Simulation summary

According to r2SCAN meta-GGA, MnCuZnAl [#99] (at 12 GPa) has a density of states within about 0.2 eV of the Fermi level of 0.372 states/eV per atom, a mean Fermi velocity of 5.485 10⁵ m/s, a spin polarisation near the Fermi level of -15.40 % and a largest spin moment on one atom of 2.696 μB.
At the rVV10 level, Y3In5N8 [#35] (-1.2% equibiaxial strain in (001)) (remark: doubtful) shows a hole mass (harmonic mean over directions) of 0.536 m_e.